Simulation summary

With r²SCAN+rVV10, we obtain for non-crystalline Ti₀.₅₆La₀.₁₉Ga₀.₁₅Bi₀.₁O₁.₇₈ (remark: a learned potential made the glass) a density of 5.340 g/cm^3, a Young's modulus of 105 GPa, an average cation CN of 5.95, a mean bond distance of 2.129 Å and a formation energy per atom of -3.08 eV/atom. With r2SCAN, we obtain for non-crystalline Si–C–N–H (27 at.% Si, 37 at.% C, 23 at.% N and 13 at.% H, density 2.996 g/cm³) (remark: a learned potential made the glass) an ε_s of 8.59. Calculations on non-crystalline Si₀.₅₅Mg₀.₄₅O₁.₅₅ with r²SCAN+rVV10 (remark: a learned potential made the glass) yield a density of 2.667 g/cm^3, a Young's modulus of 86.9 GPa, an average cation CN of 4.37, a mean bond distance of 1.828 Å and a formation energy per atom of -2.98 eV/atom. With r²SCAN with HSE06's shift, we obtain for non-crystalline Zn₀.₆₄In₀.₁₇W₀.₁₄Sn₀.₀₅O₁.₄₁₅ (remark: a learned potential made the glass) a refractive index (633 nm) of 1.932. Calculations on non-crystalline Se₀.₆Ge₀.₄ with a learned potential yield a density of 4.378 g/cm^3, an atom density of 34.49 atoms/nm³ and a MCN of 2.802. Calculations on a-Co₇₃Ni₁₅P₁₂ with r2SCAN (remark: a learned potential made the glass) yield a density of 8.413 g/cm^3, an average coordination number Z of 12.1, a mean bond distance of 2.483 Å and a formation energy per atom of -0.0183 eV/atom. With r2SCAN, we obtain for non-crystalline Zn₀.₆₅Si₀.₁₅Al₀.₁₃Ga₀.₀₇O₁.₂₅ (remark: a learned potential made the glass) an ε_s of 10.3. Calculations on amorphous Sb21Ga14Te65 with r2SCAN (remark: a learned potential made the glass) yield an ε_s of 34.2.